First-principles data

Crystal; System; Functional; Remark; Result
bare m-ZrO2(001) surface; ordered monolayer of the carboxylic acid C9H18O2 (R-COOH → RCOO* + H*, R = octyl, H* on a surface anion), 2.48 molecules per nm², 2 per cell; optB88-vdW on rev-vdW-DF2 geometries; "not checked against measurements; the surface may rebuild to a lower form; includes a rearrangement of the surface"; per-molecule reaction energy ΔE_r (from the uncoated surface and gaseous reactant, ΔE_r < 0 favorable) -3.26 eV
alpha-phase Al2O3 with a clean exposed (0001) plane; ordered monolayer of the phosphonic acid C7H9O3P (R-PO(OH)2 → RPO3H* + H*, R = benzyl, H* on a surface anion), 2.56 molecules per nm², 1 per cell; rev-vdW-DF2; "not checked against measurements; protons moved, so the layer isn't quite the equation's product; includes a rearrangement of the surface"; "per-molecule reaction energy ΔE_r (from the uncoated surface and gaseous reactant, ΔE_r < 0 favorable) -4.71 eV; areal reaction energy ΔE/A (uncoated surface and gas as reference, ΔE < 0 favorable) -12.0 eV/nm²"